Simulation summary

| compound | method | remark | thermodynamic threshold energy at 0 K [eV] |
|---|---|---|---|
| gas-phase dissociative ionization e⁻ + TeMe(SiH3) → Te(SiH3) + CH3⁺ + 2 e⁻ | ωB97M-V//ωB97X-D3(BJ) | not checked against measurements | 11.90 |